Simulation summary

Within r²SCAN, Na6Cl5Br [Cmmm] (-1% biaxial strain in the (010) plane) is found to have a m_h* (harmonic average over directions) of 1.398 m_e.
Within r²SCAN, Mo2 W3 [C2/m, no. 12] (biaxial ε_∥ = -0.8%, (001) plane) is found to have a mean atomic volume of 15.7 Å³/atom.
gallium [Cmce, no. 64] (biaxial ε_∥ = -3.6%, (001) plane) was studied in MS2, where its D(E) averaged from about 0.2 eV below to about 0.2 eV above E_F equals 0.216 states/eV per atom.
β-germanium tetrabromide was studied in r2SCAN+D3(BJ), where its electron band mass equals 1.01 m_e.
Ga1 In1 N4 Sc1 Y1 [P2/m, no. 10] was studied in WC (remark: doubtful: the gap is so narrow that the bands may be crossed or inverted), where its calculated lowest direct bandgap equals 0.121 eV.
Within PET-OMat-S (machine-learned potential), Na1 O4 W2 [Fd-3m, no. 227] (under 3 GPa pressure) is found to have a mean atomic volume of 13.9 Å³/atom.
Within rVV10, boron nitride [P63/mmc, no. 194] (biaxial ε_∥ = -1%, (0001) plane) is found to have a calculated band gap of 3.66 eV. In the lab, unstrained BN (hexagonal, P63/mmc) shows a band gap of 6.4 eV (approximate).
Within PET-MAD-S 1.6 (machine-learned potential), CsLiCrO4 [F-43m] (+3% biaxial strain in the (111) plane) is found to have a mean atomic volume of 19.6 Å³/atom.
Al1 Ga2 In1 O6 [Cm, no. 8] (biaxial ε_∥ = +0.5%, (100) plane) was studied in PBE, where its maximum first-shell In–neighbour separation r_max equals 2.231 Å and its lattice strain perpendicular to the (100) planes equals -0.606 %.
Ba2GaSbO6 [P4/mmm] was studied in MACE-MPA-0 (machine-learned potential), where its E_f equals -2.28 eV/atom.
Within r²SCAN, tetragonal zirconium trialuminide is found to have a length of lattice vector a of 3.998 Å, a lattice constant c of 17.22 Å, a theoretical density of 4.155 g/cm3, a mean nearest-neighbour (NN) spacing of 2.828 Å, a minimum distance from Zr to its nearest neighbors of 2.829 Å and a maximum first-shell Zr–neighbour separation r_max of 3.017 Å. Experiment gives ZrAl3 (I4/mmm) a = 4.01, c = 17.29 Å (ZrAl3 type (D0_23)) and a density of 4.1 g/cm³ (tetragonal).
Ba1 Hf2 O6 Sr1 [Fm-3m, no. 225] (with the lattice vectors of BaSrTi2O6) was studied in PBE, where its calculated lowest direct bandgap equals 3.955 eV.
Within PBEsol, Cd1 Se1 Te1 Zn1 [Pmm2, no. 25] (+1% uniaxial deformation along [010]) is found to have a m_h* (harmonic average over directions) of 0.151 m_e, an E_strain of 0.435 meV per atom and a uniaxial stress (+ tensile, − compressive) of 0.546 GPa.
Within PBE, MgZrO3 [C2/m] is found to have a theoretical density of 4.111 g/cm3, a mean nearest-neighbour (NN) spacing of 1.979 Å, a length of lattice vector a of 12.99 Å, a b of 3.385 Å, a lattice constant c of 6.188 Å and an angle between the a and c axes of the conventional cell of 103.9 degrees.
O5 Rb2 Sn2 [P4/mmm, no. 123] was studied in PBEsol, where its D(E) averaged from about 0.2 eV below to about 0.2 eV above E_F equals 0.091 states/eV per atom, its arithmetic mean of the Voigt and Reuss shear moduli equals 37.04 GPa, its aggregate Young's modulus Y (VRH) equals 96.75 GPa, its second-order elastic constant C11 equals 152.7 GPa, its second-order elastic constant C12 equals 124.9 GPa and its second-order elastic constant C13 equals 37.29 GPa.
Within WC, Al1 C4 Si1 Ti6 [P-6m2, no. 187] is found to have a mean atomic volume of 12.2 Å³/atom.
Ga1 O3 Sc1 [R3c, no. 161] (with the lattice vectors of ScAlO3) was studied in HSE06, where its calculated band gap equals 6.31 eV.
O4 Sn1 Ti1 [I41md, no. 109] was studied in PBE, where its lowest optical phonon frequency at Γ (imaginary shown as negative) equals 34.04 cm⁻¹.
HfGeTi2O8 [Pmm2] (-2% biaxial strain in the (001) plane) was studied in rVV10, where its m_h* (harmonic average over directions) equals 2.302 m_e, its E_strain equals 10.21 meV per atom and its average in-plane stress (tensile positive) equals -7.054 GPa.
Ge2 O3 Zn1 [C2/m, no. 12] was studied in r²SCAN, where its m_h* (harmonic average over directions) equals 1.196 m_e.
Within rev-vdW-DF2, S2 Se2 Sn1 W1 [P-6m2, no. 187] is found to have a D(E) averaged from about 0.2 eV below to about 0.2 eV above E_F of 0.338 states/eV per atom.
Within PBEsol, Au1 Mn1 Zr1 [C2/m, no. 12] (biaxial ε_∥ = -2%, (010) plane) is found to have a mean atomic volume of 17.1 Å³/atom.
Within LDA, Ag1 Au1 Pb3 [C2, no. 5] is found to have a D(E) averaged from about 0.2 eV below to about 0.2 eV above E_F of 0.433 states/eV per atom.
Within PET-OMat-S (machine-learned potential), Co1 Mn1 Ni3 Pt3 [P-4m2, no. 115] (biaxial ε_∥ = -0.75%, (001) plane) is found to have an E_strain of 1.197 meV per atom and an average in-plane stress (tensile positive) of -1.967 GPa.
Within PBE, Al7 In1 N8 [P3m1, no. 156] (with the lattice vectors of GaAl7N8) is found to have an electron band mass of 0.53 m_e.
Within PBEsol, Bi4 Se1 Te2 [R-3m, no. 166] is found to have a length of lattice vector a of 4.380 Å, a lattice constant c of 40.83 Å, a theoretical density of 8.595 g/cm3 and a mean nearest-neighbour (NN) spacing of 3.059 Å.
Within PBE, a sheet of HfSnSe4 (+2% uniaxial strain along a shortest lattice vector) is found to have an electron work function of 5.96 eV.
Ba1 Fe2 Hf1 O6 [R3, no. 146] was studied in PBEsol, where its maximum local spin moment equals 3.664 μB.
Al1 In1 O3 [R3c, no. 161] was studied in PW91, where its calculated band gap equals 2.54 eV.
Within PBE, Ba2 Hf1 O6 Pb1 [P4/mmm, no. 123] (remark: doubtful) is found to have a calculated band gap of 1.27 eV.
Within MACE-MPA-0+D3(BJ) (machine-learned potential), Hf1 Pt1 Se4 [P2/m, no. 10] is found to have a lowest optical phonon frequency at Γ (imaginary shown as negative) of -57.36 cm⁻¹.
In3 Pt2 Sc1 [R3m, no. 160] was studied in PET-OMat-S (machine-learned potential), where its bulk modulus B equals 89 GPa.